crystal & theory & remark & thermochemical threshold at 0 K [eV] \\
\hline
gas-phase dissociative ionization e⁻ + GaMe(NCO) → GaMe⁺ + NCO + 2 e⁻ & ωB97M-V//ωB97X-D3(BJ) & not checked against measurements & 10.62 \\
dissociative electron ionisation of an isolated GaCl$_{3}$(AsH$_{3}$) molecule giving neutral GaCl$_{2}$(AsH$_{3}$), Cl⁺ and 2 outgoing electrons & r2SCAN-D4//ωB97X-D3(BJ) & not checked against measurements & 17.26 \\